DFT results

Q: What does PBEsol on HSE06 geometries give for an interstitial tantalum atom (Ta_{i}) in alpha-aluminium oxide (R-3c) (charge 0, spin 1/2, about C1 symmetry, nucleus: O with 3 Al at 1.83 to 1.93 Å and 1 Ta at 2.16 Å, 2.16 Å from the atom with the most spin)?
A: The isotropic ¹⁷O hyperfine constant A_iso is 0.06 MHz, the anisotropic ¹⁷O hyperfine coupling constant b (A∥ = a + 2b) is -4.75 MHz, the e²qQ/h for ¹⁷O is -1.72 MHz and the ∫(ρ↑ − ρ↓) dV over the atom's Voronoi cell is 0.053 electrons.

Q: What does r2SCAN ΔSCF on r2SCAN+rVV10 geometries give for a surface O atom (bonded to 3 Zr, and to Cl of the adsorbate; 0.5 Å below the adsorbate-free surface's top heavy atom) beside intact adsorbed ClF3 on pristine monoclinic ZrO2(-111) (adsorbed at an areal density of 0.75/nm²) (remark: its lab check passed, but had no case like this; at best metastable, as a reacted form is lower)?
A: The E_B(O 1s) (adsorbate-free surface E_vac = 0, calibrated to one experimental line) is 535.97 eV, the O 1s binding energy shift relative to the substrate peak is 0.82 eV, the O 1s CLS in the initial-state approximation, relative to the substrate peak is 0.90 eV and the final-state component of the O 1s CLS (referenced to the substrate line) is -0.08 eV.

Q: What does r2SCAN+rVV10 give for the etch step (*Si)SiH3 + *Ge-H → *Si-*Ge + SiH4(g) (SiH4 leaving, with a neighbour's H; once the site has reacted with 2 H2) on Si0.5Ge0.5(100)-(2×1), with one H on each dimer atom (at the Si that starts bonded to H at 1.48, H at 1.49, H at 1.49 and Si at 2.35 Å, whose 2.35 Å bond breaks, 1.22 nm² cell) (remark: may include the relief of strain in an etched pit; one random arrangement of the alloy)?
A: The ΔZPE of reaction to the separated products is -0.07 eV.

Task: estimate the r²SCAN result for an O atom (bonded to 1 In and 2 Ga; 3.38 Å from the defect) at an O vacancy (charge +2; the missing O was bonded to 3 In and 1 Ga; nearest metals In at 2.4 Å, Ga at 2.5 Å, In at 2.5 Å, In at 2.6 Å and Ga at 3.3 Å) in amorphous indium-gallium oxide (2:1 In:Ga) (remark: not checked against measurements; a learned potential made the glass; includes a lasting rearrangement of the glass; without the cell's charged background, about 0.2 eV higher per unit of positive charge; with the core hole its sign may differ).
Answer: initial-state oxygen 1s core-electron binding energy minus its mean value in the film without defects 0.23 eV and defect-induced initial-state shift in the O 1s binding energy of the same atom -0.07 eV

Q: What does rev-vdW-DF2 give for the reaction Al(C2H5)* + H* → Al* + C2H6* on Al/Cu-terminated θ-CuAl2(101) (remark: this method puts whole depositions too far uphill)?
A: The Δ_rE for separately adsorbed species is -0.12 eV.

Q: What does transition-state theory with Eckart tunneling on ωB97M-V//ωB97X-D3(BJ) give for the gas-phase protolysis SiH(N(CH3)2)3 + HBr → SiBr(N(CH3)2)3 + H2 (remark: this method missed its lab check on rates)?
A: The log10 k at 100 °C (high-pressure limit, k in cm³ molecule⁻¹ s⁻¹) is -27.1, the log10 k at 200 °C (high-pressure limit, k in cm³ molecule⁻¹ s⁻¹) is -24.1, the log10 k at 300 °C (high-pressure limit, k in cm³ molecule⁻¹ s⁻¹) is -22.1 and the log10 k at 400 °C (high-pressure limit, k in cm³ molecule⁻¹ s⁻¹) is -20.7.

Task: estimate the r2SCAN ΔSCF on r2SCAN+rVV10 geometries result for a C atom (bonded to O and Co) of intact adsorbed CoCp(CO)2 on bare AlN(10-10) (coverage 1.08 per nm²) (remark: not checked against measurements; less sure, as electrons probably drifted into a level that the hole pulls down).
Answer: core-level C 1s binding-energy shift (relative to C bonded to O and Co in gaseous CoCp(CO)2) -0.87 eV and final-state (screening) part of the C 1s shift (relative to C bonded to O and Co in gaseous CoCp(CO)2) -1.88 eV

Task: estimate the r2SCAN on HSE06 geometries result for the complex formed by an oxygen substitutional on arsenic and a selenium substitutional on arsenic (O_{As}–Se_{As}) in ZB gallium(III) arsenide (charge +1, spin 1/2, about Cs symmetry, nucleus: As with 4 Ga at 2.45 to 2.46 Å, 6.22 Å from the atom with the most spin, mean of 2 alike) (remark: this charge is never the stable one).
Answer: ∫(ρ↑ − ρ↓) dV over the atom's Voronoi cell 0.020 electrons

Q: What does PBEsol give for randomly placed Pd atoms on Ni sites in NiSi (Pnma) (12.0 per 100 lattice sites, or 24% of the Ni sites)?
A: The RMS atomic displacement from lattice sites is 0.08 Å and the max. principal strain vs. ideal crystal of equal volume, any cell, ±2 % points is 1.7 %.

Q: What does HSE06 give for the complex formed by a boron substitutional on carbon and an interstitial fluorine atom (B_{C}–F_{i}) in 4H-silicon carbide (P63mc) (4H polytype, charge -1, spin 1/2, on the quasi-cubic site of C, about Cs symmetry, nucleus: F with 3 Si at 1.88 to 1.93 Å and 1 B at 2.14 Å, part of the defect, 2.14 Å from the atom with the most spin) (remark: this charge is never the stable one)?
A: The ∫(ρ↑ − ρ↓) dV over the atom's Voronoi cell is 0.106 electrons, the PAW-sphere s spin population of the atom is 0.004 electrons and the p-projected spin magnetization within the atom's PAW sphere is 0.092 electrons.

Task: estimate the r2SCAN + T-matrix and Boltzmann transport result for a platinum substitutional on zinc (Pt_{Zn}) in B4 zinc(II) oxide (q = -1, S = 1/2, Pt relaxed off-site, no electron-phonon scattering, defect density 1e20 cm⁻³) (remark: this method missed its lab check on dopants that give free carriers; the defect's scattering is probably a little low; leaves out scattering by the defect's spin or reorientation).
Answer: κ_lat perpendicular to c at 300 K 18.2 W m-1 K-1 and κ_ph(300 K) along c 23.4 W m-1 K-1

Task: estimate the transition-state theory on RPBE//r2SCAN+rVV10 result for the reaction Al-O-H* + SiCl4 → Al-O-SiCl3* + HCl (next cycle's ligand exchange; following O-H* + AlMe3 → O-AlMe2* + CH4 and then O-AlMe2* + H2O → O-AlMe(OH)* + CH4 and then O-AlMe(OH)* + H2O → O-Al(OH)2* + CH4; the grafted Al is bonded to one O and one OH of the surface) on SiO2(101) (α-cristobalite, 4.9 single silanols/nm²) (calculated in a cell of 1.63 square nanometers) (remark: r2SCAN+rVV10 missed its lab check on barriers; a barrierless path may exist; the starting surface has a lower form; this method's largest rise lies between other states).
Answer: log_10 r for barrier crossing from the gas phase (r in s⁻¹ per unoccupied site, p = 1 Torr, T = 100 °C) -5.8, log_10 r for barrier crossing from the gas phase (r in s⁻¹ per unoccupied site, p = 1 Torr, T = 200 °C) -4.4, log_10 r for barrier crossing from the gas phase (r in s⁻¹ per unoccupied site, p = 1 Torr, T = 300 °C) -3.4 and log_10 r for barrier crossing from the gas phase (r in s⁻¹ per unoccupied site, p = 1 Torr, T = 400 °C) -2.7

Task: estimate the HSE06 on r2SCAN geometries result for silicon-doped InSb (F-43m) with a dopant concentration of 4.5×10²⁰ atoms/cm³ (3.12% of the antimony replaced) (periodic doping, neutral charge state, lattice vectors held at pristine r2SCAN+rVV10 values, SOC off) (remark: this method missed its lab check).
Answer: theoretical bandgap shift upon doping, measured between the host-like band edges -0.017 eV

Q: What does PBEsol ΔSCF on r2SCAN+rVV10 geometries give for a surface Mg atom (bonded to 4 O, and to 2 F of the adsorbate; level with the adsorbate-free surface's top heavy atom; one of 2 alike) beside reacted hexafluorobutadiene (split into C4F5 (on Mg and O) and F (on Mg)) on clean MgO(100) (adsorbed at an areal density of 0.71/nm²) (remark: its lab check passed, but had no case like this; its calibration, in a metal, may not carry over; other products may be lower)?
A: The E_B(Mg 2p3/2) (adsorbate-free surface E_vac = 0, calibrated to one experimental line) is 54.05 eV.

Q: What does r²SCAN give for an O atom (bonded to 2 In and 1 Zn; to 3 In and 1 Zn without the defect; 1.77 Å from the defect) at interstitial H (charge +1; as a hydroxyl; nearest metals Ga at 2.4 Å, In at 2.6 Å, In at 2.8 Å, In at 2.9 Å and Zn at 3.2 Å) in non-crystalline In–Ga–Zn oxide with [In]:[Ga]:[Zn] = 10:1:1 (remark: such values missed their lab check; a learned potential made the glass; includes a lasting rearrangement of the glass)?
A: The NQCC C_Q for ¹⁷O is 3.44 MHz and the asymmetry parameter of the nuclear quadrupole interaction is 0.54.

Task: estimate the r2SCAN+rVV10 result for a short-circuited metal-insulator-metal stack (metal: W(110), insulator: wurtzite AlN(0001)) (8 cation planes thick, bcc W strained to fit the film, abrupt single-domain model, polarized from bottom to top, with one N vacancy in the layer of cation plane 5 from the bottom, one per 42 Å², neutral cell, planes counted from the interface that the polarization points away from) (remark: not checked against measurements).
Answer: N(E_F) in cation plane 1 0.011 per eV per cation, N(E_F) in cation plane 2 0.00095 per eV per cation, N(E_F) in cation plane 3 0.00014 per eV per cation, N(E_F) in cation plane 4 4.9e-05 per eV per cation, N(E_F) in cation plane 5 0.00021 per eV per cation and N(E_F) in cation plane 6 0.00048 per eV per cation